monoclinic Sr₅Ca₃N₄Se in #8
functional: PET-OMat-S (machine-learned potential)
Voigt–Reuss–Hill shear modulus: 17.49 GPa
E_Hill: 45.84 GPa
maximum phonon frequency at Γ (simulation cell): 440.0 1/cm
νH: 0.310
longitudinal wave velocity of the polycrystalline aggregate: 4.307 km/s
polycrystalline transverse sound velocity: 2.259 km/s

tetragonal AgCdAsS₄ in #82
functional: MACE-MPA-0 (machine-learned potential)
Voigt–Reuss–Hill shear modulus: 14.18 GPa
E_Hill: 35.64 GPa
C11: 42.25 GPa
C12: 20.40 GPa
C13: 16.92 GPa
C33: 30.70 GPa